Simulation summary

r2SCAN+SOC run on zinc oxide (ZnO) (space group Pm-3n) finished: valence-band split-off energy = 0.029 eV, spin splitting of the valence band = 0.00 meV, valence-band spin-splitting coefficient α = 0.00 eV Å, conduction-band spin splitting Δc = 0.00 meV, spin-splitting coefficient α for conduction electrons = 0.00 eV Å
r2SCAN+SOC run on KSrCoH6 (space group F-43m) finished: valence-band split-off energy = 0.094 eV, spin splitting of the valence band = 0.00 meV, conduction-band spin splitting Δc = 0.00 meV
r2SCAN+SOC run on potassium hexafluorophosphate (KPF6) (space group Fm-3m) finished: valence-band split-off energy = 0.034 eV, spin splitting of the valence band = 0.00 meV, valence-band spin-splitting coefficient α = 0.00 eV Å, conduction-band spin splitting Δc = 0.00 meV, spin-splitting coefficient α for conduction electrons = 0.00 eV Å
r2SCAN+SOC run on ordered Ba0.5Ca0.5Se (space group R-3m) finished: valence-band split-off energy = 0.40 eV, spin splitting of the valence band = 0.00 meV, valence-band spin-splitting coefficient α = 0.00 eV Å, conduction-band spin splitting Δc = 0.00 meV, spin-splitting coefficient α for conduction electrons = 0.00 eV Å
r2SCAN+SOC run on RaPb3Cl8 (space group Pm-3m) finished: valence-band split-off energy = 0.017 eV, spin splitting of the valence band = 0.00 meV, valence-band spin-splitting coefficient α = 0.00 eV Å, conduction-band spin splitting Δc = 0.00 meV, spin-splitting coefficient α for conduction electrons = 0.00 eV Å
r2SCAN+SOC run on LiSrIrH6 (space group F-43m) finished: valence-band split-off energy = 0.56 eV, spin splitting of the valence band = 16 meV, conduction-band spin splitting Δc = 5 meV, spin-splitting coefficient α for conduction electrons = 0.14 eV Å
r2SCAN+SOC run on Lu2ZnS4 (space group Pnma) finished: valence-band split-off energy = 0.11 eV, spin splitting of the valence band = 0.00 meV, valence-band spin-splitting coefficient α = 0.00 eV Å, conduction-band spin splitting Δc = 0.00 meV, spin-splitting coefficient α for conduction electrons = 0.00 eV Å
r2SCAN+SOC run on UO3 (space group Pm-3m) finished: valence-band split-off energy = 1.83 eV, spin splitting of the valence band = 0.00 meV, valence-band spin-splitting coefficient α = 0.00 eV Å, conduction-band spin splitting Δc = 0.00 meV, spin-splitting coefficient α for conduction electrons = 0.00 eV Å
r2SCAN+SOC run on Rb2KIrF6 (space group C2/m) finished: valence-band split-off energy = 0.76 eV, spin splitting of the valence band = 0.00 meV, valence-band spin-splitting coefficient α = 0.00 eV Å, conduction-band spin splitting Δc = 0.00 meV, spin-splitting coefficient α for conduction electrons = 0.00 eV Å
r2SCAN+SOC run on ZnInAlSe4 (space group I-4) finished: valence-band split-off energy = 0.36 eV, spin splitting of the valence band = 0.00 meV, conduction-band spin splitting Δc = 0.00 meV, spin-splitting coefficient α for conduction electrons = 0.08 eV Å
r2SCAN+SOC run on cesium cobaltinitrite (Cs3Co(NO2)6) (space group Fm-3) finished: valence-band split-off energy = 0.060 eV, spin splitting of the valence band = 0.00 meV, valence-band spin-splitting coefficient α = 0.00 eV Å, conduction-band spin splitting Δc = 0.00 meV, spin-splitting coefficient α for conduction electrons = 0.00 eV Å
r2SCAN+SOC run on rock-salt potassium bromide (space group Fm-3m) finished: valence-band split-off energy = 0.49 eV, spin splitting of the valence band = 0.00 meV, valence-band spin-splitting coefficient α = 0.00 eV Å, conduction-band spin splitting Δc = 0.00 meV, spin-splitting coefficient α for conduction electrons = 0.00 eV Å
r2SCAN+SOC run on Zn4AsPI2 (space group I-4) finished: valence-band split-off energy = 0.47 eV, spin splitting of the valence band = 0.00 meV, conduction-band spin splitting Δc = 0.00 meV
r2SCAN+SOC run on NaLi2LaAs2 (space group P-3m1) finished: valence-band split-off energy = 0.26 eV, spin splitting of the valence band = 0.00 meV, valence-band spin-splitting coefficient α = 0.00 eV Å, conduction-band spin splitting Δc = 0.00 meV, spin-splitting coefficient α for conduction electrons = 0.00 eV Å
r2SCAN+SOC run on ordered Mg0.5Cd0.5S (space group Cm) finished: valence-band split-off energy = 0.062 eV, spin splitting of the valence band = 0.00 meV, valence-band spin-splitting coefficient α = 0.06 eV Å, conduction-band spin splitting Δc = 0.00 meV
r2SCAN+SOC run on Sr2ZnP2 (space group Ibam) finished: valence-band split-off energy = 0.058 eV, spin splitting of the valence band = 0.00 meV, valence-band spin-splitting coefficient α = 0.00 eV Å, conduction-band spin splitting Δc = 0.00 meV, spin-splitting coefficient α for conduction electrons = 0.00 eV Å